Computed values

[DFT (r2SCAN)] cubic Ca4Pt3 (I-43d, no. 220): total magnetic moment per atom = 0.00 μB per atom
[r²SCAN+rVV10] rhombohedral Ga2Ge2AsTe (R-3m, no. 166): total magnetic moment per atom = 0.00 μB per atom
[hybrid DFT (HSE06)] orthorhombic ZnGeMoO6 (Pbcn, no. 60): total magnetic moment per atom = 0.00 μB per atom
[DFT (r2SCAN)] trigonal Ba8Ru7O24 (P-3m1, no. 164): total magnetic moment per atom = 0.00 μB per atom
[DFT (r2SCAN)] tetragonal ZnB2O4 (I-42d, no. 122): total magnetic moment per atom = 0.00 μB per atom
[DFT (r2SCAN)] tetragonal SrNiIrGaGe (P4/nmm, no. 129): total magnetic moment per atom = 0.00 μB per atom
[rev-vdW-DF2] tetragonal Cs3Li2MgPSeS (P4/nmm, no. 129): total magnetic moment per atom = 0.00 μB per atom
[r²SCAN+rVV10] trigonal Rb4SeS3 (P31m, no. 157): total magnetic moment per atom = 0.00 μB per atom
[DFT (r2SCAN)] monoclinic Pm29CdN29S (C2/m, no. 12) (remark: 4f moments left out): total magnetic moment per atom = 0.00 μB per atom
[DFT (r2SCAN)] TiAs2O7 (P21/c): total magnetic moment per atom = 0.00 μB per atom
[DFT (r2SCAN)] triclinic Te20O41 (P1, no. 1): total magnetic moment per atom = 0.00 μB per atom
[optB86b-vdW] trigonal CuBeTe2 (P-3m1, no. 164): total magnetic moment per atom = 0.00 μB per atom
[DFT (r2SCAN)] monoclinic Hg5Cd5Te2S8 (P21, no. 4): total magnetic moment per atom = 0.00 μB per atom
[DFT (r2SCAN)] tetragonal V5Ni2Rh (P-4m2, no. 115): total magnetic moment per atom = 0.39 μB per atom
[HSE06+D3] trigonal GeSi15C16 (P3m1, no. 156): total magnetic moment per atom = 0.00 μB per atom
[DFT (r2SCAN)] orthorhombic Pr2HfS5 (Pnma, no. 62) (remark: 4f moments left out): total magnetic moment per atom = 0.00 μB per atom
[DFT (r2SCAN)] tetragonal Ni9SiTe2 (P4mm, no. 99) (remark: the magnetic order is undecided): total magnetic moment per atom = 0.19 μB per atom
[r²SCAN+rVV10] rock-salt BaO (Fm-3m): total magnetic moment per atom = 0.00 μB per atom
[DFT (r2SCAN)] hexagonal CsHf12B27 (P6/mmm, no. 191): total magnetic moment per atom = 0.00 μB per atom
[hybrid DFT (HSE06)] rhombohedral MgNi7Sn4O16 (R-3m, no. 166) (remark: the magnetic order is undecided): total magnetic moment per atom = 0.00 μB per atom
[DFT (r2SCAN)] CsTa6Si6N15F (P-6): total magnetic moment per atom = 0.07 μB per atom
[DFT (r2SCAN)] cubic PtBiSb (P213, no. 198): total magnetic moment per atom = 0.00 μB per atom
[r²SCAN+rVV10] monoclinic KMg2ScO4 (P2/m, no. 10): total magnetic moment per atom = 0.00 μB per atom
[DFT (r2SCAN)] Ir24Zn13Si11 (P-3m1): total magnetic moment per atom = 0.00 μB per atom
[r²SCAN+rVV10] Ac3SbTe3 (P213): total magnetic moment per atom = 0.00 μB per atom
[DFT (r2SCAN)] tetragonal W2Ge3Si (P-4m2, no. 115): total magnetic moment per atom = 0.00 μB per atom
[r²SCAN+rVV10] Sr3AlSb2P (Cmce): total magnetic moment per atom = 0.00 μB per atom
[DFT (r2SCAN)] Ni3Ga3Pb (P-3m1): total magnetic moment per atom = 0.00 μB per atom
[DFT (r2SCAN)] triclinic (NH4)3KSn4F12 (P1, no. 1): total magnetic moment per atom = 0.00 μB per atom
[DFT (r2SCAN)] tetragonal SrO2 (I4/mcm, no. 140): total magnetic moment per atom = 0.00 μB per atom
[r²SCAN+rVV10] orthorhombic Zn7AlOF15 (Pmm2, no. 25): total magnetic moment per atom = 0.00 μB per atom
[hybrid DFT (HSE06)] cubic OsSeS (P213, no. 198): total magnetic moment per atom = 0.00 μB per atom